Computed values

According to BEEF-vdW, Ti-site Mg (6-fold site) in titanium aluminum carbide 312 (space group No. 194) (1 in 24) has a near-Fermi-level density of states (DOS, window half-width ≈ 0.4 eV) of 0.325 states/eV per atom.
According to PET-MAD-S 1.6 (machine-learned potential), Cs$_{2}$Li$_{2}$TiTe$_{4}$ (space group No. 3) has an atomic volume of 36.8 Å³/atom.